Computed values

Calculations on bulk layered hexagonal (P63/mmc) GaN with r²SCAN on r²SCAN+rVV10 geometries (remark: not checked against measurements) yield a formation energy E_f with respect to bulk wurtzite (P63mc) of 498.2 meV per cation.
Calculations on the reaction F* + H* → HF(g) (recombinative desorption) at two top atoms that face each other across a trough (Ge-F and Ge-H) on Si(110) surface with all other surface sites capped by H (1.25 nm² slab cell) with transition-state theory on r²SCAN+rVV10 (remark: this method missed its lab check on barriers; the products lie above the transition state) yield a log10 of the rate coefficient for crossing the barrier, in s⁻¹, at 400 °C of -0.4, a log10 of the rate coefficient for crossing the barrier, in s⁻¹, at 600 °C of 3.0, a log10 of the rate coefficient for crossing the barrier, in s⁻¹, at 800 °C of 5.1 and a log10 of the rate coefficient for crossing the barrier, in s⁻¹, at 1000 °C of 6.5.
With DD-PBE0 on HSE06 geometries, we obtain for the Se–F complex (Se_Si–F_i) in diamond cubic Si (charge 0, spin 1/2, about Cs symmetry, nucleus: Si with 4 Si at 2.36 to 2.37 Å, 5.83 Å from the atom with the most spin, mean of 6 alike) (remark: probably depends on the cell's size; sensitive to the k-mesh; the isotropic part lacks core polarization) a ²⁹Si Fermi contact term of -19.4 MHz and an anisotropic part b of the silicon-29 hyperfine interaction (where A∥ = a + 2b) of -0.25 MHz.
With LAK ΔSCF on r²SCAN geometries, we obtain for an O atom (bonded to 1 Nb at 1.98 Å and 3 Ru at 2.14 to 2.20 Å; bonded to the added Nb; 1.5 Å outside the electrode's outer plane) at Nb on Si's site (2.5 Å into the amorphous SiO2 from the electrode's outer plane) in a stack of amorphous SiO2 layer between (0001)-oriented ruthenium electrodes with an additional 1.1 oxygen atoms per square nanometre (remark: atoms' shifts narrowly missed their lab check; one small model of the interface; the shift's zero is unsure by a few tenths of an eV) an O 1s core-level shift relative to the mean binding energy 3 to 5.5 Å from the metal in defect-free amorphous SiO2 of -2.09 eV.
Calculations on the Al–Al complex (Al_Zr–Al_Zr) in HfZrO4 in Pc (polar orthorhombic phase, Hf and Zr in alternate (001) planes, charge -1, spin 1/2, about C1 symmetry, nucleus: O with 1 Al at 2.04 Å, 1 Zr at 2.04 Å, 1 Hf at 2.14 Å and 1 O at 2.24 Å, 2.24 Å from the atom with the most spin) with r²SCAN on HSE06 geometries (remark: this charge is never the stable one; in a test radical the isotropic part was over 25% off the all-electron value) yield an isotropic hyperfine interaction with the oxygen-17 nucleus of -68.2 MHz and an anisotropic ¹⁷O hyperfine coupling constant b (A∥ = a + 2b) of -38.1 MHz.
Calculations on the Si-N cleavage reaction in the SiN_x wet etch by aqueous HF (model cluster Si(NH2)2(OH)-NHSiH3) (explicit solvation by 2 further H2O, 1 mol dm⁻³ etchant, by an associative mechanism) with DLPNO-CCSD(T)/CBS//B3LYP-D4 plus ωB97M-V/SMD solvation (remark: this method missed its lab check; the change with temperature is unreliable; probably overstates the barrier, as another protonated group would leave first; a deeper minimum may come first, from which it would be higher; ωB97M-V's Si-N barriers are far below those from measured etch rates) yield a log10 of the pseudo-first-order Eyring rate constant per bond in s⁻¹ at 80 °C and 1 mol/L etchant of 4.8.
With r²SCAN+rVV10, we obtain for a single W adatom on Cu(111) with Sn in a quarter of its top layer (remark: not checked against measurements; the adatom is metastable, as it's lower once it enters or rearranges the surface; functionals disagree on its spin; the added element's arrangement is assumed) a lowest-barrier direction's hop activation energy of 0.493 eV and an adatom–substrate atom exchange barrier of 0.969 eV.
Calculations on the As–Sb complex (As_Ge–Sb_Ge) in diamond-cubic Ge (at the measured lattice, charge 0, atom: Ge with 1 As at 2.43 Å and 3 Ge at 2.45 to 2.46 Å, 2.4 Å from the defect) with r²SCAN ΔSCF (remark: such values missed their lab check; one k-point can split like atoms by about 0.3 eV) yield a ΔBE(Ge 2p) vs. defect-free bulk of 0.03 eV, an initial-state Ge 2p binding-energy shift with respect to the pristine crystal of 0.08 eV and a core-hole screening component of the germanium 2p XPS chemical shift vs. the defect-free crystal of -0.05 eV.
Calculations on the gas-phase oxidative addition Rh(C2H4)Cp + SiHCl3 → RhH(SiCl3)(C2H4)Cp with r²SCAN-D4//ωB97X-D3(BJ) (remark: the same calculation in ωB97M-V missed its lab check on transition metals' reaction enthalpies) yield an enthalpy change of the reaction at 298 K of -222.7 kJ mol⁻¹.
With r2SCAN, we obtain for monoclinic ZrO2 (P21/c) with uncompensated O vacancies on 1.56% of O sites (sharing the in-plane lattice of the polar phase's (001) film at -2% biaxial strain, in the orientation where its own energy is lowest, Zr32O63 computational cell) (remark: not checked against measurements) a total energy relative to the ferroelectric orthorhombic (Pca2_1) film of -35.5 meV per formula unit.
Calculations on the aqueous cleavage of the Si-Si bond of SiH2-SiH2 in the ring SiH2(SiH2)4 (a cluster model of amorphous silicon) by water (3 further explicit waters, in pure water, direct path with no adduct) with DLPNO-CCSD(T)/CBS//B3LYP-D4 plus ωB97M-V/SMD solvation (remark: this method missed its lab check; the change with temperature is unreliable) yield a log10 of the pseudo-first-order Eyring rate constant per bond in s⁻¹ at 80 °C in pure water of -8.6 and a log10 of the pseudo-first-order Eyring rate constant per bond in s⁻¹ at 160 °C in pure water of -6.3.
With PBEsol, we obtain for the band of the Si-O stretch of OH bonded to Si (mixed with the motion of the slab's own bonds; the lower in wavenumber of 2 such; one mode per cell) at the reacting site before the step O-HfCl3* + MeNH2 → O-HfCl2(NHMe)* + HCl (earlier: HfCl4 binds at O-H and loses Cl as HCl) on hydroxylated (101) face of α-cristobalite SiO2 with 4.9 OH nm⁻² present as single silanols (lateral cell size 1.6 nm²) (remark: such values missed their lab check in r2SCAN+rVV10) a harmonic wavenumber of 911 cm⁻¹.